First-principles data

With rigid-ion Morse (force field), we obtain for the (0001) face of ilmenite-type TiZnO<sub>3</sub> (R-3) (9.2 Å film) a surface formation energy of 0.98 J/m2. Calculations on the (010) face of ordered Sn<sub>0.5</sub>Si<sub>0.5</sub>O<sub>2</sub> (Pc) (5.3 Å film) with PBEsol yield a surface formation energy of 0.62 J/m2. Calculations on the (11-20) face of ordered PdSe<sub>0.5</sub>Te<sub>0.5</sub> (P-6m2) (8.1 Å film) with LDA (remark: doubtful: it includes the strain energy of another functional's geometry) yield a surface formation energy of 0.69 J/m2. Calculations on the (110) surface of MoCoSi (F-43m) (3.9 Å film) with PBEsol (remark: doubtful: it includes the strain energy of another functional's geometry) yield a surface formation energy of 2.37 J/m2.